DFT results

[NiCl(H$_2$O)$_5$]2+ (solvent: water), octahedral, S = 1/2 | ωB97M-V/SMD//B3LYP-D4 with no outer waters (remark: spin-contaminated) | Wiberg bond order from Ni to Cl: 0.63 | lowest Wiberg bond order from Ni to water: 0.23 | highest Wiberg bond order from Ni to water: 0.25